First-principles data

Formula	Symmetry	System	Method	Remark	Substitution energy [eV]
CoPdSi	P4/nmm	Ge substituting for Si, 1 in 8	DFT-LDA	doubtful: it includes the strain energy of another functional's geometry	0.93
La5Ag4Al	P4/mmm	silicon dopant on an aluminum site (Si(Al)), 1 in every 4 substituted	GGA-PBEsol	-	-0.54
Ba2MgAl2As4	P-1	sodium dopant on a magnesium site (Na(Mg)), 1 in every 4 substituted	vdW-DF2	doubtful: it includes the strain energy of another functional's geometry	0.16
Ti4CrGa3	I4/mmm	vanadium dopant on a titanium site, 1 in every 16 substituted	WC	doubtful: it includes the strain energy of another functional's geometry	0.73
Sn3Si5Ge8	P3m1	indium dopant on a silicon site (In(Si)) (site 1 of 5), 1 in every 15 substituted	r2SCAN+SOC	-	0.12
ZnGeO3 ilmenite	-	iron dopant on a germanium site (Fe(Ge)), 1 in every 8 substituted	r²SCAN	-	1.84
pyrite-type MgO2	-	selenium dopant on an oxygen site (Se(O)), 1 in every 32 substituted	r²SCAN	-	3.36
Pb3O4	Pbam	P substituting for O (3-fold site), 1 in 16	MS1	doubtful: it includes the strain energy of another functional's geometry	3.92
Fe2Si	P-3m1	palladium dopant on a silicon site (Pd(Si)), 1 in every 12 substituted	r²SCAN	doubtful: it includes the strain energy of another functional's geometry	2.35
Al2CS	P-4m2	tin dopant on an aluminum site (Sn(Al)), 1 in every 16 substituted	PBEsol+D3(BJ)	doubtful: it includes the strain energy of another functional's geometry	1.86
MoCo3Si5	I-4m2	nickel dopant on a cobalt site (Ni(Co)) (next to 8 Si), 1 in every 12 substituted	r²SCAN	-	-0.20
2H-NbSe2	P63/mmc	phosphorus dopant on a selenium site (P(Se)), 1 in every 36 substituted	r2SCAN+D3(BJ)	-	0.86
CaV2O5	Pmmn	iridium dopant on a vanadium site (Ir(V)), 1 in every 8 substituted	GGA-PBEsol	-	6.60
La2AgCu3	Fmmm	palladium dopant on a silver site (Pd(Ag)), 1 in every 6 substituted	AM05	doubtful: it includes the strain energy of another functional's geometry	-1.14
LaNiAl	P21/c	Ga substituting for Al, 1 in 8	AM05	doubtful: it includes the strain energy of another functional's geometry	-0.31
beta-Ge3N4	P63/m	zinc dopant on a germanium site (Zn(Ge)), 1 in every 18 substituted	r²SCAN	-	3.44